DFT results

Within HSE06-D3(BJ)//r2SCAN+rVV10 with a CCSD(T) cluster correction, the etch step (*Si)2(*SiCl)SiCl + H2O(g) + H2O(g) → (*Si)2(*SiCl)Si(OH) + HCl(g) + H2O(g) (H2O replacing Cl, with a second H2O as the proton's relay) on Si(100)-(2×1), with one Cl on each dimer atom (1.18 nm² cell) (remark: r2SCAN+rVV10 missed its lab check on barriers) is found to have an activation energy from the adsorbed state of 0.25 eV, a transition-state energy relative to the separated reactants of 0.00 eV, a transition-state energy relative to the adsorbed products of 0.47 eV and a maximum energy increase from any state to any later state along the reaction path, counting desorption of 0.62 eV.
Within rev-vdW-DF2//r2SCAN+rVV10, the reaction Hf-O-H* + AlMe3 → Hf-O-AlMe2* + CH4 (next cycle's ligand exchange; following O-H* + HfCl4 → O-HfCl3* + HCl and then O-HfCl3* + H2O → O-HfCl2(OH)* + HCl and then O-HfCl2(OH)* + H2O → O-HfCl(OH)2* + HCl and then O-HfCl(OH)2* + H2O → O-Hf(OH)3* + HCl; the grafted Hf is bonded to one O and one OH of the surface) on α-cristobalite SiO2(101) with 4.9 single silanols per nm² (1.63 nm² cell) (remark: r2SCAN+rVV10 missed its lab check on barriers) is found to have an activation energy from the adsorbed state of 0.62 eV, a transition-state energy relative to the separated reactants of -0.72 eV, a barrier for the back reaction of the adsorbed products of 1.44 eV and an energetic span δE, max(E$_j$ − E$_i$) with state j after state i, desorption included of 0.62 eV.